Simulation summary

## HfWSi (No. 62)
PET-MAD-S 1.6 (machine-learned potential) results
formation energy per atom: -0.7 eV/atom

## Y4AgAl3 (No. 123)
r²SCAN results
formation energy per atom: -0.4 eV/atom

## Zr3Pt2NiAl3 (No. 189)
MS0 results
formation energy per atom: -1.0 eV/atom

## CaLaNi4Ge2 (No. 187)
LDA results
remark: doubtful: it includes the strain energy of another functional's geometry
formation energy per atom: -0.5 eV/atom

## SnPt3S4Se4 (No. 164)
PET-OMat-S+D3(BJ) (machine-learned potential) results
remark: doubtful: it relaxed to a cell whose proportions differ from the given one's by over 8%
formation energy per atom: -0.4 eV/atom

## In2ZrTe3 (No. 12)
LDA results
formation energy per atom: -0.5 eV/atom

## Ba4Ru3O10 (No. 64)
r2SCAN+D3(BJ) results
remark: doubtful: it includes the strain energy of another functional's geometry
formation energy per atom: -2.2 eV/atom

## Zr2V3Ru (No. 194)
GGA-PBEsol results
formation energy per atom: -0.3 eV/atom

## BiSb3S6 (No. 11)
r2SCAN+SOC results
remark: doubtful: it includes the strain energy of another functional's geometry
formation energy per atom: -0.3 eV/atom

## PtTeCl2 (No. 2)
r2SCAN+rVV10 results
formation energy per atom: -0.6 eV/atom

## AgAuSn8 (P2/c)
LDA results
remark: doubtful: it includes the strain energy of another functional's geometry
formation energy per atom: 0.0 eV/atom

## Zr5TiN (No. 8)
r²SCAN results
formation energy per atom: -0.6 eV/atom

## Sn6Se5 (C2/m)
PET-OMAD-S (machine-learned potential) results
formation energy per atom: -0.3 eV/atom

## Nb5Te (Cmmm)
r2SCAN+SOC results
remark: doubtful: it includes the strain energy of another functional's geometry
formation energy per atom: -0.1 eV/atom

## Sr2IrCdIn (No. 8)
HSE06 results
formation energy per atom: -0.3 eV/atom

## LaYAu4 (P4/mmm)
GGA-PBEsol results
formation energy per atom: -0.8 eV/atom

## BaSrPd2Pb6 (No. 38)
GGA-PBEsol results
formation energy per atom: -0.4 eV/atom

## MgNi4As2 (No. 136)
r²SCAN results
formation energy per atom: -0.3 eV/atom

## ZrRuAl (No. 63)
optPBE-vdW results
remark: doubtful: it includes the strain energy of another functional's geometry
formation energy per atom: -0.6 eV/atom

## Cs3Rb2CuBi2 (No. 166)
GGA-PBEsol results
formation energy per atom: -0.3 eV/atom

## Zr4MoGe3 (No. 140)
GGA-PBEsol results
formation energy per atom: -0.8 eV/atom

## Pb3S2Br2 (No. 12)
GGA-PBEsol results
formation energy per atom: -0.7 eV/atom

## RhNiAl2 (No. 123)
HSE06 results
formation energy per atom: -1.0 eV/atom

## Zr2Co3Si4 (No. 64)
HSE06 results
remark: doubtful: it includes the strain energy of another functional's geometry
formation energy per atom: -0.7 eV/atom